Computed values

r2SCAN+rVV10 run on ClF3 adsorbed on the α-cristobalite SiO2 (101) surface (4.9 single silanols nm⁻²), adsorbed as the whole molecule, 0.61 per square nanometre (remark: at best metastable, as a reacted form is lower in r2SCAN+rVV10) finished: deformation energy of the surface = 0.23 eV, deformation energy of the adsorbate = 0.13 eV, interaction energy of the deformed adsorbate and surface = -1.06 eV, nonlocal dispersion term of the adsorption energy = -0.18 eV, zero-point energy change on adsorption = 0.02 eV, highest harmonic wavenumber of the adsorbate = 713 cm-1